Computed values

Q: What does SevenNet-l3i5 (machine-learned potential) give for a neutral vacancy on the Mg sublattice (V$_{\mathrm{Mg}}$) in rhombohedral MgZr$_{2}$N (R3m) (28-atom cell, from the pure elements)?
A: The energy of formation is 1.17 eV.

Task: estimate the DFT (PBEsol) result for a neutral vacancy on the H sublattice (V$_{\mathrm{H}}$) in B1 sodium hydride (54-atom cell, H-rich).
Answer: energy of formation 1.17 eV

Q: What does vdW-DF2 give for a neutral vacancy on the Pt sublattice (V$_{\mathrm{Pt}}$) in tetragonal ScPtPd$_{6}$ (P4/mmm) (32-atom cell, from the pure elements) (remark: doubtful: it includes the strain energy of another functional's geometry)?
A: The energy of formation is 0.06 eV.

Q: What does PET-OMAD-S (machine-learned potential) give for a neutral vacancy on the Al sublattice (V$_{\mathrm{Al}}$) (next to 8 Al and 4 W) in tetragonal W$_{2}$RhAl$_{5}$ (P4/mmm) (32-atom cell, from the pure elements)?
A: The energy of formation is 1.98 eV.

Task: estimate the DFT (r2SCAN) result for a neutral vacancy on the Fe sublattice (V$_{\mathrm{Fe}}$) in cubic Sc$_{2}$FePt (Fm$\bar{3}$m) (32-atom cell, from the pure elements).
Answer: energy of formation -1.50 eV

Task: estimate the DFT (PBEsol) result for a neutral vacancy on the N sublattice (V$_{\mathrm{N}}$) (next to 2 Mo, 1 Ti and 3 Zr) in triclinic ordered Zr$_{1.5}$Ti$_{0.5}$MoN$_{3}$ (P$\bar{1}$) (36-atom cell, from the pure elements).
Answer: energy of formation 3.19 eV

Q: What does r2SCAN+D3(BJ) give for a neutral Sc vacancy in MgSc2Au (P4/mmm) (32-atom cell, from the pure elements)?
A: The energy of formation is 1.72 eV.

Task: estimate the DFT (r2SCAN) result for a neutral Ga vacancy in YRhGa (Pnma) (24-atom cell, from the pure elements).
Answer: energy of formation 2.36 eV

Q: What does OFR2 give for neutral As on the Pt site (As$_{\mathrm{Pt}}$) in cubic PtSbAs (P2$_{1}$3) (48-atom cell, from the pure elements) (remark: doubtful: it includes the strain energy of another functional's geometry)?
A: The energy of formation is 2.59 eV.

Task: estimate the DFT (r2SCAN) result for a neutral vacancy on the Ag sublattice (V$_{\mathrm{Ag}}$) (site 1 of 4) in monoclinic Ag$_{2}$Al (Cm) (36-atom cell, Al-rich).
Answer: energy of formation 0.72 eV

Q: What does hybrid DFT (HSE06) give for a neutral Ca-on-Mg antisite (4-fold site) in CaMg2Al2N4 (Cm) (27-atom cell, from the pure elements) (remark: doubtful: it includes the strain energy of another functional's geometry)?
A: The energy of formation is 0.94 eV.

Q: What does DFT (r2SCAN) give for a neutral vacancy on the Sr sublattice (V$_{\mathrm{Sr}}$) in tetragonal Ba$_{2}$SrIn (P4mm) (32-atom cell, from the pure elements)?
A: The energy of formation is 1.65 eV.